Within GGA-PBEsol, Ta₃Ge₂Sn (P3m1) is found to have a formation energy per atom of 0.40 eV atom⁻¹.
Within LDA, Sc3ZnGa3Ge2 (P-62m) (remark: doubtful: it includes the strain energy of another functional's geometry) is found to have a formation energy per atom of -0.61 eV atom⁻¹.
Cd₄SSe₂Te (R3m) was studied in rev-vdW-DF2, where its formation energy per atom equals -0.54 eV atom⁻¹.
Within GGA-PBEsol, Pb₃CdSe₂Te₂ (R3̄m) is found to have a formation energy per atom of -0.42 eV atom⁻¹.
MoNi₃Al₂ (P4/mmm) was studied in WC (remark: doubtful: it includes the strain energy of another functional's geometry), where its formation energy per atom equals -0.42 eV atom⁻¹.
Within RPA@r2SCAN, WMoRh2 (I4/mmm) is found to have a formation energy per atom of -0.17 eV atom⁻¹.
Zr5SiN8 (R-3m) was studied in GGA-PBEsol, where its formation energy per atom equals -1.37 eV atom⁻¹.
CaAg3Ga (I4mm) was studied in optB88-vdW (remark: doubtful: it includes the strain energy of another functional's geometry), where its formation energy per atom equals -0.23 eV atom⁻¹.
YPt₂Zn (P4/mmm) was studied in HSE, where its formation energy per atom equals -0.94 eV atom⁻¹.
W₂MoSi (Ama2) was studied in GGA-PBEsol, where its formation energy per atom equals -0.20 eV atom⁻¹.
Within GGA-PBEsol, CsKPdO2 (C2/m) is found to have a formation energy per atom of -1.02 eV atom⁻¹.
Within HSE, BaBe₂As₂ (I4/mmm) (remark: doubtful: it includes the strain energy of another functional's geometry) is found to have a formation energy per atom of -0.76 eV atom⁻¹.